CH₃NC(ads) on β-Mo₂N(001) (Mo/N-term.)
functional: rev-vdW-DF2
remark: this method missed its lab check
energy of formation from CH₄(g), NH₃(g) and H₂(g): 1.49 eV

precursor complex of the gas-phase MoOF₄ + HOSiH₂OSiH₂OH reaction yielding Mo(OSiH₂OSiH₂OH)(OH)F₄, singlet; path: proton relay through the neighboring OH; second reactant: a molecular model of a pair of neighbouring silanols; surface modeled: silica
functional: ωB97M-V//ωB97X-D3(BJ)
remark: not checked against measurements
enthalpy minus the summed enthalpies of the isolated reactants, all at 298 K: -78.9 kJ mol⁻¹

Hf(HI)(NH)I2 adsorbed on Hf/N-terminated HfN(100)
functional: RPBE//rev-vdW-DF2
remark: the same calculation in rev-vdW-DF2 missed its lab check; the program warned about an electronic state
formation energy relative to Hf(s), HI(g), NH₃(g) and H₂(g): -4.91 eV

MFM capacitor at 0 V (ferroelectric: tetragonal P4mm BaTiO₃ (001), both electrodes: Pd (001)), 17 cation planes thick, ending in BaO, fcc Pd strained to fit the film, abrupt single-domain model
functional: spin-polarized r2SCAN+rVV10 on geometries relaxed without spin
remark: the same calculation in HSE06 missed its lab check
Schottky barrier for electrons Φ_Bn (P away from the contact): 1.25 eV
n-type SBH (polarization into the interface): 0.92 eV
hole injection barrier at the electrode from which the polarization points away: 0.97 eV
hole Schottky barrier height with polarization pointing toward the interface: 1.30 eV

silicon (100) surface in the 2×1 reconstruction with one hydrogen atom at each end of every dimer, etch step (*Si)2(*SiH)SiF + HF(g) → (*Si)2SiF2 + *SiH2 (HF breaking the Si-Si dimer bond; doped with P; P in place of a subsurface Si, two bonds from the site), 1.18 nm² surface cell
functional: transition-state theory on r2SCAN+rVV10
remark: this method missed its lab check on barriers; a state is metallic, and so sensitive to the k-mesh; for very heavy doping, and the dopant's effect is uncertain by about 0.1 eV
log10(r/s⁻¹) for barrier crossing per vacant site from the gas at 1 Torr and 25 °C: -14.3
log10(r/s⁻¹) for barrier crossing per vacant site from the gas at 1 Torr and 250 °C: -6.8
log10(r/s⁻¹) for barrier crossing per vacant site from the gas at 1 Torr and 600 °C: -2.7
log₁₀ of the surface reaction rate constant k (s⁻¹) from the adsorbed state at 25 °C: -10.9
log₁₀ of the surface reaction rate constant k (s⁻¹) from the adsorbed state at 250 °C: -0.9
log₁₀ of the surface reaction rate constant k (s⁻¹) from the adsorbed state at 600 °C: 4.4

gas-phase electron-impact dissociative ionization InH₃(CO) + e⁻ → H⁺ + InH₂(CO) + 2e⁻
functional: PBE0-D3(BJ)//ωB97X-D3(BJ)
remark: not checked against measurements
thermochemical reaction threshold ΔE(0 K): 16.57 eV

reaction of H₃PO₄ with NbO(OH)₂–ONbO(OH)₂ (model compound for Nb₂O₅) that cleaves the Nb–O linkage in aqueous solution, explicit solvation by 3 further H2O, 1 mol dm⁻³ etchant, mechanism in which the metal first coordinates the new ligand
functional: PBE0-D3(BJ)/SMD//B3LYP-D4
remark: this method missed its lab check; includes the metal's uptake of water; the metal may hold too few waters; forms with a further bridge, which can be much lower, were left out
Gibbs free energy of the product complex relative to the separated reactants at 25 °C: -10.5 kJ mol⁻¹

zinc-blende Si₀.₅Ge₀.₅, phosphorus at an interstitial site, ordered phase of the alloy, lowest-energy point on the hopping path
functional: DFT-HSE06
remark: a rival form or path lies close; not checked against measurements
relaxation volume in charge state -1 with the Fermi level at the valence band maximum: 18.7 Å^3
relaxation volume in charge state -1 with the Fermi level at the conduction band minimum: 21.5 Å^3